crystal  space group  system  method  remark  specific surface energy [J m-2]
O4SbY  P-1  (102) facet  r2SCAN  -  1.31
AlLaLi2Se4  I-42m  (101) facet  r2SCAN  -  0.50
AlOs2Ti  P4/mmm  (103) facet  r2SCAN  -  3.01
RuSSe  P213  (201) facet  r2SCAN  -  1.43
Al2As4HgSi  Pmn21  (110) facet  r2SCAN  -  0.55
CLaNi  P42/mmc  (101) facet, nonmagnetic calculation  r2SCAN  -  1.45
nitryl fluoride  Aea2  (100) facet  r2SCAN+rVV10  perhaps lowered by a distortion  0.04
AgBaNbO6Ti  F-43m  (210) facet  r2SCAN  -  1.11